First-principles data

According to r2SCAN, Cs7Cu6F19 (P21/c, #14) has a splitting between the top valence band and the next same-spin band of 0.00 eV.
According to r2SCAN, Ca3RhC4 (C2/m) has an average imaginary part of the interband relative permittivity (800–2500 nm) of 7.5.